* AlN (R3m): r2SCAN shifted to the HSE06 gap refractive index at 589 nm (across c) 2.03, refractive index at 589 nm (along c) 2.05 [observed: AlN (P63mc): refractive index 2.2 (at 400 nm, in the basal plane, 300 K); AlN (hexagonal, P63mc): refractive index 2.2 (single crystal, at 589 nm, along c)]
* La4Cu6MnS10 (P-1): r2SCAN shifted to the HSE06 gap refractive index at 589 nm (at 11° from a) 2.97, refractive index at 589 nm (nearly perpendicular to the ac plane) 3.05, refractive index at 589 nm (at 26° from c) 3.08
* Zn2VN3 (Cmc21): r2SCAN shifted to the HSE06 gap refractive index at 589 nm (along a) 3.12, refractive index at 589 nm (along b) 2.88, refractive index at 589 nm (along c) 2.89
* FrCrP2S7 (C2): r2SCAN+rVV10 shifted to the HSE06 gap refractive index at 589 nm (perpendicular to the ab plane) 2.21, refractive index at 589 nm (along b) 2.38, refractive index at 589 nm (along a) 2.44
* K3H2Br (P-3m1): r2SCAN+rVV10 shifted to the HSE06 gap refractive index at 589 nm (across c) 1.64, refractive index at 589 nm (along c) 1.65
* CsRbNpBr6 (P-31c): r2SCAN+rVV10 shifted to the HSE06 gap refractive index at 589 nm (across c) 1.79, refractive index at 589 nm (along c) 1.77
* PbMn2Br6 (C2/m): r2SCAN+U+rVV10 shifted to the HSE06 gap refractive index at 589 nm (at 31° from a) 2.05, refractive index at 589 nm (along b) 2.11, refractive index at 589 nm (at 41° from c) 2.17
* K2Mn2C12O12·2H2O (P21/c): r2SCAN+rVV10 shifted to the HSE06 gap refractive index at 589 nm (along b) 1.76, refractive index at 589 nm (along c) 1.79, refractive index at 589 nm (perpendicular to the bc plane) 1.83